DFT results

Calculations on HfTa2C3 (P-3m1) with DFT (r2SCAN) yield a density of states within about 0.2 eV of the Fermi energy of 0.247 states/eV per atom. With DFT-PBEsol, we obtain for Fe₂BaP₂Br₂ (No. 12) a magnetic moment per atom of 0.4 μ_B/atom. With DFT-PBE, we obtain for V₃Zr₁₀Ge (No. 194) a unit-cell parameter a of 8.694 Å and a unit-cell edge length c of 8.917 Å. Calculations on MnFePtCo9 (P3m1) with PET-OMat-S (machine-learned potential) yield a lowest Γ-point phonon frequency excluding acoustic modes (imaginary reported as negative) of 93.83 cm^-1.